Simulation summary

Si solute at the Σ5 (310)[001] STGB in bcc W, interstitial, 3.15 solute atoms/nm²; PBEsol+SOC + Landauer transport (remark: the same calculation in r2SCAN missed its lab check on pure metals' clean boundaries; the solute changed the boundary's structure; the functionals differ widely on the added resistance; may not be converged); specific resistance added to the clean boundary's: -0.050 fΩ m²; specific resistance: 1.19 fΩ m²; mean electron reflection probability: 49.0 %; Landauer conductance per area: 0.4112 ×10¹⁵ S/m²
Ag at the Σ11 (113) symmetric tilt boundary about [1-10] in fcc Rh, substitutional at Rh site, 8.35 solute atoms/nm²; PBEsol + Landauer transport (remark: the same calculation in r2SCAN missed its lab check on pure metals' clean boundaries; may not be converged); specific resistance added to the clean boundary's: 0.352 fΩ m²; specific resistance: 0.554 fΩ m²; mean electron reflection probability: 56.5 %; Landauer conductance per area: 1.021 ×10¹⁵ S/m²